Simulation summary

Formula, Symmetry, Theory, Result
Sn3S5Se, "P31m, trigonal", HSEsol, calculated energy band gap 2.0 eV
Pr2Zr2O5S2, "I4/mmm, tetragonal", DFT-HSE06, highest spin magnetic moment among all atomic sites 1.942 Bohr magnetons
InAl2As2Sb, P3m1, PBEsol+D3(BJ), mean atomic volume 26 Å³ per atom
Ga3AlN2Sb2, Cmm2, HISS, mean atomic volume 18 Å³ per atom